{"compound": "monoclinic TaMo₂C₂", "space_group": "C2/m", "method": "DFT-r2SCAN", "E_f [eV per atom]": -0.26}
{"compound": "monoclinic Fe₅Co₃Ni₂", "space_group": "P2/m", "method": "DFT-r2SCAN", "density [g/cm3]": 8.33, "energy relative to competing phases [meV/atom]": 40, "cohesive energy [eV per atom]": 4.82, "total density of states (TDOS) at E_F [per eV per atom]": 0.43}
{"compound": "orthorhombic CaPtTl₂", "space_group": "Cmcm", "method": "DFT-r2SCAN", "mean atomic volume [Å^3/atom]": 24.0}
{"compound": "Sr2Ga3Si4", "space_group": "C2/m", "method": "DFT-r2SCAN", "E_f [eV per atom]": -0.33}
{"compound": "cubic CoNi₂Zn", "space_group": "Fm3̄m", "method": "DFT-r2SCAN", "E_f [eV per atom]": -0.05}
{"compound": "monoclinic Cs₂PtI₄Cl₂", "space_group": "C2/m", "method": "derived from r2SCAN and from the RPA on the volume (on r2SCAN's orbitals)", "contraction due to the RPA correction [%]": 5.4}
{"compound": "orthorhombic Rb₃AuO(102) surface", "space_group": "Pnma", "method": "DFT-r2SCAN", "specific surface energy [J m⁻²]": 0.20}
{"compound": "triclinic Au₅Ge₃F", "space_group": "P1", "method": "DFT-r2SCAN", "magnetic moment [μB per atom]": 0.00}
{"compound": "La4Cr4O11", "space_group": "Pm", "method": "r2SCAN+U", "density [g/cm3]": 6.62, "energy relative to competing phases [meV/atom]": 64}
{"compound": "orthorhombic Lu₂ZnO₄", "space_group": "Pnma", "method": "DFT-r2SCAN", "density [g/cm3]": 8.54, "energy relative to competing phases [meV/atom]": 44, "cohesive energy [eV per atom]": 6.25}
{"compound": "tetragonal AgHg₂InTe₄", "space_group": "I4̄2m", "method": "r2SCAN+rVV10", "E_f [eV per atom]": -0.24}
{"compound": "TbCrMo5S8", "space_group": "P1", "method": "DFT-r2SCAN", "remark": "4f moments left out", "largest atom-resolved magnetic moment [Bohr magnetons]": 1.59, "saturation magnetic polarisation J_s [T]": 0.00, "energy by which FM order is favored over the best competing order [meV per magnetic atom]": -4}